{"compound": "SrCaZnPAs", "space_group": "No. 36", "system": "neutral phosphorus vacancy defect, 30-site supercell, all Δμ = 0 relative to the elemental phases", "method": "DFT-PBEsol", "E_form [eV]": 3.29}
{"compound": "intermetallic W2Ir3Zn", "space_group": "No. 123", "system": "neutral nitrogen interstitial defect, 24-site supercell, all Δμ = 0 relative to the elemental phases", "method": "DFT-PBEsol", "E_form [eV]": 0.69}
{"compound": "barium lanthanum iron sulfide BaLa2FeS5", "space_group": "No. 140", "system": "neutral iron vacancy defect, 36-site supercell, all Δμ = 0 relative to the elemental phases", "method": "MACE-MPA-0 (machine-learned potential)", "E_form [eV]": 0.80}
{"compound": "intermetallic Y5Ga2Sn", "space_group": "No. 69", "system": "neutral tin vacancy defect, 32-site supercell, all Δμ = 0 relative to the elemental phases", "method": "hybrid DFT (HSE06)", "remark": "doubtful: it includes the strain energy of another functional's geometry", "E_form [eV]": 3.96}